Simulation summary

Fr2Ga2Sb2O in C2/m; hybrid DFT (HSE06); ρ 6.226 g/cm^3; mean nearest-neighbor separation 2.563 angstrom; a-axis lattice constant 12.97 angstrom; cell length b 4.459 angstrom; c-axis length 9.078 angstrom; conventional unit-cell parameter β 120.9 °
In2AlGaTe4 (indium aluminum gallium telluride) in C2; hybrid DFT (HSE06) (remark: doubtful: it includes the strain energy of another functional's geometry); formation enthalpy -0.36 eV atom⁻¹
Rb2AuBr (rubidium gold bromide) in Cmcm; WC; lowest zone-center optical phonon frequency (negative if imaginary) 21.26 cm-1
Li2InGaSe4 (lithium indium gallium selenide) in I-4, +3% uniaxial strain along [001]; rev-vdW-DF2; strain-induced change in total energy 1.697 meV per atom; axial stress under uniaxial loading (tensile positive) 0.773 GPa